Computed values

Cu segregant at the Σ11 (113)[1-10] STGB in fcc Rh, substitutional at a Rh site 2.3 Å from the GB plane, one solute per 0.84 nm² by DFT (r2SCAN) (remark: this method missed its lab check) -> segregation energy relative to a substitutional site in bulk Rh (negative = favorable segregation) 0.00 eV